Computed values

crystal & space group & system & theory & heat of formation [eV atom⁻¹] \\
\hline
Ba$_2$Cu$_2$HfSe$_5$ & C2/m & - & r2SCAN+rVV10 & -1.51 \\
La$_2$Sc$_2$O$_5$ & Imma & - & r2SCAN+rVV10 & -3.53 \\
Sr3Co(CN)3 & P63/m & - & DFT (r2SCAN) & -0.73 \\
SrZn$_2$O$_3$ & Cmc2$_1$ & - & r2SCAN+rVV10 & -2.11 \\
AgCuHgSiS$_4$ & Pc & nonmagnetic calculation & r2SCAN+rVV10 & -0.45 \\
TlNbF$_6$ & R$\bar{3}$ & - & r2SCAN+rVV10 & -3.07 \\
MgAl$_2$Te$_2$S$_2$ & R$\bar{3}$m & - & HSE06+D3 & -1.00 \\
LuYO$_3$ & P3m1 & - & DFT (r2SCAN) & -3.80 \\
TiAg$_{15}$ & Pmmm & - & DFT (r2SCAN) & 0.03 \\
ScInTe3 & R3m & - & DFT (r2SCAN) & -0.94 \\
Cu$_2$InBSe$_4$ & I$\bar{4}$ & - & DFT (r2SCAN) & -0.34 \\
Cu$_2$SnBr$_6$ & R$\bar{3}$ & - & r2SCAN+rVV10 & -0.56 \\
Sr$_2$CuFeO$_6$ & Fm$\bar{3}$m & - & DFT (r2SCAN) & -1.92 \\
SrLa$_5$Te$_8$ & I$\bar{4}$ & - & r2SCAN+rVV10 & -1.90 \\
Be$_{16}$Te$_7$SeS$_8$ & I$\bar{4}$ & - & r2SCANh & -0.83 \\
RbAgBi$_2$O$_4$ & C2/m & - & optB86b-vdW & -1.16 \\